Calculated properties

Within RPBE//r2SCAN+rVV10, the removal of one surface atom as GaF3(g) on initially bare amorphous InGaZnO4, after replacing 6.0 O per nm² by 2 F each (1.16 nm² cell) (remark: not checked against measurements; an upper bound; one patch of a glass that a learned potential made) is found to have a ΔE_removal at the most favorable site found, with any ligands drawn from the surface of 2.25 eV.
Within r2SCAN, a Ga atom (bonded to 4 O; 3.27 Å from the defect) at an O vacancy (charge +2; the missing O was bonded to 1 In, 1 Ga and 2 Zn; nearest metals In at 2.4 Å, Zn at 2.5 Å, Zn at 2.8 Å, Ga at 3.0 Å and Ga at 3.3 Å) in amorphous phase of In-Ga-Zn-O with 1:3:2 cation stoichiometry (remark: such values missed their lab check; a learned potential made the glass) is found to have a ⁷¹Ga NMR quadrupolar coupling parameter C_Q of 13.8 MHz and an asymmetry parameter of the nuclear quadrupole interaction of 0.70.
Within scalar-relativistic r2SCAN, a two-atom system of uncharged Ag and Os in free space (spin treatment: unrestricted, state: lowest found) is found to have a N↑ − N↓ at 0.4 Å separation of 5, a N↑ − N↓ at 0.45 Å separation of 3, a N↑ − N↓ at 0.5 Å separation of 1, a N↑ − N↓ at 0.7 Å separation of 3, a N↑ − N↓ at 0.8 Å separation of 3 and a N↑ − N↓ at 0.9 Å separation of 3.
the gas-phase reaction InCl2(NEtMe) → InCl2 + NEtMe was studied in PBE0-D3(BJ) (remark: not checked against measurements), where its bond dissociation enthalpy at 298 K equals 216.2 kJ/mol and its entropy change of the reaction at 298 K and 1 bar equals 188 J/(mol K).
A vanadium interstitial defect in Si (silicon) (net magnetization 3 μB (q = +2), 4 μB (q = +1)) was studied in HISS (remark: this level is far from its measurements; this method missed its lab check), where its E(+/2+) - E_VBM equals 0.63 eV and its E_CBM - E(+/2+) equals 0.80 eV.
the first transition state in the aqueous cleavage of the Si-O bond of Si(OSiH3)F2-OSiH3 (a cluster model of SiO2) by water (helped by NH3) (3 further explicit waters, etchant at 1 mol/L, associative path; at this point: Si-O forms and H transfer) was studied in ωB97M-V/SMD//B3LYP-D4, where its Wiberg bond order (WBO) of the silicon–oxygen bond to the leaving group equals 0.74, its q_IAO(central Si) equals 2.02 e, its IAO atomic charge on the departing O atom equals -1.01 e and its Wiberg bond index (WBI) for the incipient Si–O bond equals 0.20.
Within r2SCAN, the CsCl-type RhAl(110)/8 C atoms per nm²/CsCl-type RhAl(110) junction (sequence from the lowest layer up, close-packed atomic rows parallel to each other) (remark: an idealized interface) is found to have a net Bader charge of the C normalized to interface area of -6.5 e/nm².
Al₂Zn₂La (I4/mmm) (after r2SCAN structural relaxation) was studied in r2SCAN + Boltzmann transport with a constant mean free path (remark: this method missed its lab check; a component's sign depends on the scattering that is assumed), where its weak-field ordinary Hall coefficient at 295 K with the magnetic field along the a axis equals 7.38 ×10⁻¹⁰ m³/C, its low-field ordinary RH (295 K, H ∥ c) equals 1.52 ×10⁻¹⁰ m³/C and its 295 K ordinary Hall coeff. (low field, avg. over directions, − for electrons, + for holes) equals 5.42 ×10⁻¹⁰ m³/C.